{"formula": "W4IrPt3", "sg": "Fmm2", "case": "+1.6% uniaxial strain along [010]", "xc": "DFT-PBEsol", "volume [Å³/atom]": 15.1}
{"formula": "scandium titanium vanadium oxide ScTi2VO6", "sg": "R3", "case": "R3 order with 88% unlike pairs", "xc": "DFT-r2SCAN", "ΔH_f [eV atom⁻¹]": -3.23}
{"formula": "SrIrFe", "sg": "Imma", "xc": "AM05", "magnetic moment per atom [μB/atom]": 0.90}
{"formula": "PtZr3S6Se2", "sg": "P3m1", "case": "-3% biaxial strain in the (0001) plane", "xc": "B3PW91", "calculated smallest valence-to-conduction band gap at the same k-point [eV]": 2.325}